DFT results

SCAN+rVV10 run on Sn2AsTe (R-3m) finished: volume = 27.1 Å³ per atom
DFT-HSE06 run on rhombohedral lanthanum zirconium arsenide (LaZrAs2) (R-3m) finished: volume = 24.0 Å³ per atom